DFT results

KSr4(BO3)3 (Ama2), holes
functional: r2SCAN + SOC
remark: The holes are so heavy that they may hop rather than move in bands, which the calculation assumes
peak τ-scaled power factor σS²/τ at room temperature: 4.2 ×10¹⁰ W/(m K² s)
peak τ-scaled power factor σS²/τ at 600 K: 3.5 ×10¹⁰ W/(m K² s)
peak τ-scaled power factor σS²/τ at 900 K: 3.1 ×10¹⁰ W/(m K² s)

MgCdZn2Se4 (I-42m), holes
functional: HSE06 + SOC
maximum power factor divided by relaxation time at 600 K with a Seebeck coefficient magnitude of at least 100 μV/K: 25 ×10¹⁰ W/(m K² s)

orthorhombic PbZrO3 (Pnma), valence-band holes
functional: HSE06 + SOC
peak τ-scaled power factor σS²/τ at room temperature: 13 ×10¹⁰ W/(m K² s)
peak τ-scaled power factor σS²/τ at 600 K: 31 ×10¹⁰ W/(m K² s)
peak τ-scaled power factor σS²/τ at 900 K: 45 ×10¹⁰ W/(m K² s)

InSnTe (R-3m), electrons
functional: HSE06 + SOC
maximum power factor divided by relaxation time at room temperature with a Seebeck coefficient magnitude of at least 100 μV/K: 0.82 ×10¹⁰ W/(m K² s)

rhombohedral AgBiS2 (R-3m), valence-band holes
functional: HSE06 + SOC
peak τ-scaled power factor σS²/τ at room temperature: 43 ×10¹⁰ W/(m K² s)
peak τ-scaled power factor σS²/τ at 600 K: 120 ×10¹⁰ W/(m K² s)
peak τ-scaled power factor σS²/τ at 900 K: 190 ×10¹⁰ W/(m K² s)

monoclinic Pb2(SeO4)F2 (C2/c), electrons as charge carriers
functional: r2SCAN + SOC
peak τ-scaled power factor σS²/τ at room temperature: 13 ×10¹⁰ W/(m K² s)
peak τ-scaled power factor σS²/τ at 600 K: 28 ×10¹⁰ W/(m K² s)
peak τ-scaled power factor σS²/τ at 900 K: 36 ×10¹⁰ W/(m K² s)

orthorhombic CaMg2CrN4 (Pmn21), electrons as charge carriers
functional: HSE06 + SOC
peak τ-scaled power factor σS²/τ at room temperature: 18 ×10¹⁰ W/(m K² s)
peak τ-scaled power factor σS²/τ at 600 K: 34 ×10¹⁰ W/(m K² s)
peak τ-scaled power factor σS²/τ at 900 K: 41 ×10¹⁰ W/(m K² s)

hexagonal BaAgP (P63/mmc), valence-band holes
functional: HSE06 + SOC
peak τ-scaled power factor σS²/τ at room temperature: 5.4 ×10¹⁰ W/(m K² s)
peak τ-scaled power factor σS²/τ at 600 K: 14 ×10¹⁰ W/(m K² s)
peak τ-scaled power factor σS²/τ at 900 K: 25 ×10¹⁰ W/(m K² s)